| Crystal | Symmetry | Functional | Result |
|---|---|---|---|
| Y5AlSi6O21 | P1 | PBE0 | calculated E_gap 7.1 eV |
| GaAlSb2 | I-42d | r²SCAN | enthalpy of formation -0.2 eV per atom |